Compound & Symmetry & Method & Result \\
\hline
Na2MgSbH & P4/mmm & HSE06 & DOS near E$_{F}$ (about ±0.2 eV) 0.096 states/eV per atom \\
MoNbPdTa & F-43m & PBEsol & DOS near E$_{F}$ (about ±0.2 eV) 1.116 states/eV per atom; mean magnitude of the group velocity on the Fermi surface 3.452 10⁵ m/s; arithmetic mean of the Voigt and Reuss shear moduli 56.37 GPa; Young's modulus E in the Hill approximation 156.1 GPa; elastic stiffness constant C$_{11}$ 267.1 GPa; elastic stiffness constant C$_{12}$ 205.6 GPa \\
Ti2NiGa & P4/mmm & r²SCAN & DOS near E$_{F}$ (about ±0.2 eV) 0.937 states/eV per atom; mean magnitude of the group velocity on the Fermi surface 2.610 10⁵ m/s; isotropically averaged Drude plasma energy 4.072 eV; ħω_p,ab 3.958 eV; c-axis Drude plasma frequency 4.293 eV; ρ × λ (directional average) 10.44 10⁻¹⁶ Ω m² \\
V$_{3}$W$_{2}$ & Fmmm & r2SCAN-L & DOS near E$_{F}$ (about ±0.2 eV) 1.075 states/eV per atom \\
OSb$_{2}$TiZr & C2/m & LDA & DOS near E$_{F}$ (about ±0.2 eV) 0.480 states/eV per atom \\
LaPdGe2Si & I4mm & HSE06 & DOS near E$_{F}$ (about ±0.2 eV) 0.216 states/eV per atom \\
Mg$_{3}$Y & Pm-3m & r²SCAN & DOS near E$_{F}$ (about ±0.2 eV) 0.807 states/eV per atom; mean magnitude of the group velocity on the Fermi surface 4.983 10⁵ m/s; isotropically averaged Drude plasma energy 5.013 eV; ρ × λ (directional average) 11.51 10⁻¹⁶ Ω m² \\
Ga3Al2P2Bi3 & R3m & HSE06 & DOS near E$_{F}$ (about ±0.2 eV) 0.036 states/eV per atom \\
VNb2C2 & Immm & MS1 & DOS near E$_{F}$ (about ±0.2 eV) 0.423 states/eV per atom \\
HfTi2Cu2NiAl3 & Amm2 & AM05 & DOS near E$_{F}$ (about ±0.2 eV) 0.552 states/eV per atom \\
P$_{3}$W$_{2}$ & P-6m2 & optPBE-vdW & DOS near E$_{F}$ (about ±0.2 eV) 0.255 states/eV per atom; arithmetic mean of the Voigt and Reuss shear moduli 92.29 GPa; Young's modulus E in the Hill approximation 235.1 GPa; elastic stiffness constant C$_{11}$ 258.5 GPa; elastic stiffness constant C$_{12}$ 81.66 GPa; elastic stiffness constant C$_{13}$ 134.9 GPa \\
CsSrSb2As2 & Pm & PBEsol+SOC & DOS near E$_{F}$ (about ±0.2 eV) 0.331 states/eV per atom \\